We ran DFT (LDA) on CaZrIr2 [P4/mmm] (-4.5% biaxial strain in the (001) plane) (remark: doubtful) and found that its density of states within about 0.2 eV of the Fermi level is 0.370 states/eV per atom and its mean Fermi velocity is 7.072 10⁵ m/s. When BaSrZnAg [F-43m] is calculated with HISS, the density of states within about 0.2 eV of the Fermi level is 0.798 states/eV per atom, the mean Fermi velocity is 5.103 10⁵ m/s, the shear modulus (Hill average) is 13.29 GPa, the Young's modulus (Hill average) is 33.35 GPa, the elastic constant C11 is 38.77 GPa and the elastic constant C12 is 14.57 GPa. When LaNi3Cu2 [P6/mmm] is calculated with DFT (LDA), the density of states within about 0.2 eV of the Fermi level is 0.562 states/eV per atom. When SrSc2In3 [P4/mmm] (on the lattice of CaSc2In3) is calculated with DFT-r2SCAN, the density of states within about 0.2 eV of the Fermi level is 0.631 states/eV per atom, the Drude plasma energy (mean over directions) is 3.306 eV, the Drude plasma energy (in the basal plane) is 3.737 eV, the Drude plasma energy (along c) is 2.204 eV, the resistivity times mean free path, ρλ (mean over directions) is 20.77 10⁻¹⁶ Ω m² and the resistivity times mean free path, ρλ (in the basal plane) is 16.46 10⁻¹⁶ Ω m². When B2 RuSi (+2.25% shear strain between [110] and [001]) is calculated with DFT-HSE06, the density of states within about 0.2 eV of the Fermi level is 0.127 states/eV per atom, the energy relative to the unstrained cell is 1.691 meV/atom and the shear stress is 2.008 GPa. We ran DFT-r2SCAN on MgHf2C [R3m] and found that its density of states within about 0.2 eV of the Fermi level is 0.591 states/eV per atom, its mean Fermi velocity is 3.730 10⁵ m/s, its Drude plasma energy (mean over directions) is 3.947 eV, its Drude plasma energy (in the basal plane) is 4.509 eV, its Drude plasma energy (along c) is 2.466 eV and its resistivity times mean free path, ρλ (mean over directions) is 15.47 10⁻¹⁶ Ω m². We ran optB88-vdW on rock-salt InN (+6.75% shear strain between [110] and [001]) and found that its density of states within about 0.2 eV of the Fermi level is 0.074 states/eV per atom, its energy relative to the unstrained cell is 21.73 meV/atom and its shear stress is 7.953 GPa. We ran OFR2 on BaAuInGe2 [I4mm] and found that its density of states within about 0.2 eV of the Fermi level is 0.363 states/eV per atom.